formula; symmetry; method; remark; volume [Å³ per atom]
tetragonal FeIr₂Zn; P4/mmm; vdW-DF-cx; not the ground state; 13.2